Crystal, Symmetry, System, Method, Remark, Result, experiment
MgAs4O8, P-1, -, r²SCAN+D3(BJ), doubtful: it relaxed to a cell whose proportions differ from the given one's by over 8%, CBM effective mass 1.04 m₀, -
TiTaRe3, Fmm2, at 10 GPa, r2SCAN meta-GGA, -, electronic DOS in a window of about ±0.2 eV centered on the Fermi energy 0.546 states/eV per atom, -
C18H4I4N4S4, P-1, -, PET-OMat-S+D3(BJ) (machine-learned potential), -, lowest optical-branch frequency at the BZ center (negative for an imaginary mode) 37.57 cm^-1, -
Ag8In3Sb, R3m, -, r2SCAN meta-GGA, "doubtful: the k-mesh, or the interpolation on it, may be too coarse", lattice parameter a 5.549 Å; unit-cell edge length c 27.29 Å, -
TiRu6Al, Pmm2, -, PET-OMat-S (machine-learned potential), -, Hill shear modulus 52.73 GPa; Hill-averaged Young's modulus 146.5 GPa; Poisson's ratio from the Hill-averaged bulk and shear moduli 0.389; longitudinal wave velocity of the polycrystalline aggregate 5.377 km/s; aggregate shear-wave velocity V_S 2.293 km/s; θ_D from elastic constants 319.4 K, -
PoSe3, Im-3m, "under biaxial strain of +2.25% in the (001) plane, other dimensions fixed", GGA-PBEsol, -, electronic DOS in a window of about ±0.2 eV centered on the Fermi energy 0.599 states/eV per atom; mean Fermi velocity ⟨v_F⟩ 12.05 10⁵ m/s; mean in-plane stress σ_∥ (positive = tensile) 3.400 GPa, -
MgCdH4F8, F222, -, SevenNet-0+D3(BJ) (machine-learned potential), -, ΔE_f -2.14 eV per atom, -
TaSn3S2Se6, P3m1, -, HSE06+D3(BJ), doubtful: it includes the strain energy of another functional's geometry, ΔE_f -0.55 eV per atom, -
MgZnSe2, P-6m2, -, DFT-LDA, -, elastic stiffness coefficient c44 27.01 GPa; Poisson's ratio from the Hill-averaged bulk and shear moduli 0.365; longitudinal wave velocity of the polycrystalline aggregate 4.418 km/s; aggregate shear-wave velocity V_S 2.037 km/s; θ_D from elastic constants 240.9 K, -
Ga2Se2S, R3m, -, rev-vdW-DF2, -, average volume per atom 22.4 Å^3/atom, -
Sn2Pb2GeSTe4, Imm2, -, r2SCAN meta-GGA, -, lattice parameter a 4.431 Å; b-axis length 22.08 Å; unit-cell edge length c 6.475 Å; density 6.642 g/cc; avg. NN distance r_NN 2.895 Å; shortest center-to-vertex distance in the Te coordination polyhedron 3.001 Å, -
Pt2Ni2AgRu3, I4mm, -, HISS, -, electronic DOS in a window of about ±0.2 eV centered on the Fermi energy 0.816 states/eV per atom, -
VRe, P21/m, under +1.5% shear between [010] and [100], r2SCAN meta-GGA, -, theoretical energy band gap 0.00 eV, -
C7H8S, P21, +1.2% isotropic strain within the (010) plane, M08-HX, -, theoretical energy band gap 6.73 eV, -
Pb4SbAsBr2, I-4m2, -, SOGGA, without LO-TO splitting, highest Γ-point phonon frequency 175 cm^-1, -
PtNi3, I4/mmm, spins ferromagnetic, r2SCAN meta-GGA, -, average volume per atom 11.9 Å^3/atom, -
Ni3AgCu2, P3m1, -, r2SCAN meta-GGA, -, electronic DOS in a window of about ±0.2 eV centered on the Fermi energy 0.776 states/eV per atom; spin polarization near the Fermi level -57.32 %; maximum spin magnetic moment on a single atom 0.744 μ_B, -
rock-salt CdTe, Fm-3m, -0.8% uniaxial strain along [001], DFT-LDA, -, theoretical energy band gap 0.00 eV, "unstrained CdTe (phase not stated): band gap = 1.44 eV (298 K, one of two phases listed, phase not identified)"
YAgSi, P63/mmc, -, GGA-PBEsol, -, ΔE_f -0.62 eV per atom, -
ScMgAg2Au3, C2, -, r2SCAN meta-GGA, -, ΔE_f -0.40 eV per atom, -
UIr2Ge2, I4/mmm, +2% isotropic strain within the (001) plane, HSEsol, not the ground state, theoretical energy band gap 0.00 eV, -
NbNi3, Pmmn, -3% uniaxial strain along [100], GGA-PBEsol, -, electronic DOS in a window of about ±0.2 eV centered on the Fermi energy 0.643 states/eV per atom; strain energy per atom 10.82 meV atom⁻¹; applied uniaxial stress (σ > 0 for tension) -9.568 GPa, -
Au2InPd7Sn2, Cm, 20 GPa, PET-MAD-S 1.6 (machine-learned potential), -, average volume per atom 15.0 Å^3/atom, -
Fe5Pb, P-3m1, -, BEEF-vdW, -, average volume per atom 14.0 Å^3/atom, -